DFT results

crystal & system & theory & remark & result \\
\hline
F_i in a melt-quenched a-InGaZnO4 model, dT/dt = -3 K/ps during the quench & fluoride site at q = -1, bond lengths F–Ga 2.07 Å and F–In 2.12 Å, E_F at the CBM, referenced to ½F2 & DD-PBE0 & a learned potential made the glass; not checked against measurements; one site in one model & charged-state formation energy (q = -1) -3.52 eV \\
methylated amorphous SiO2 with 2.8 × 10¹⁴ Si-CH3/cm² and 1.4 × 10¹⁴ OH/cm² (SiOCH model) & reaction O-H* + MoO2Cl2 → O-MoO2Cl* + HCl at a full inhibitor layer of (dimethylamino)trimethylsilane (bound by SiMe3(NMe2) + H* → SiC3H9* + C2H7N; 0.7 per nm²), 10 Pa gas pressure, 1.45 nm² cell & transition-state theory on r2SCAN+rVV10 & not checked against measurements; one patch of a glass that a learned potential made; the slab may have a lower form; with estimated vibrations & log10 k in s⁻¹ for the product desorption step at 400 °C 13.0; log10 of the reaction probability at 400 °C -8.8 \\